Computed values

r2SCAN meta-GGA predicts that Ce2Ac2O7 (Fd-3m) has an average self-force constant of Ce of 287 N/m, an average self-force constant of Ac of 169 N/m and an average self-force constant of O of 118 N/m.
r2SCAN+rVV10 gives Rb3Rh2Br9 (P63/mmc) an average self-force constant of Rb of 20 N/m, an average self-force constant of Rh of 267 N/m and an average self-force constant of Br of 77 N/m.